Crystal & Space group & Functional & Bulk modulus B [GPa] \\
\hline
Ac$_{4}$InTe$_{3}$ & Pm$\bar{3}$m & r2SCAN+rVV10 & 52 \\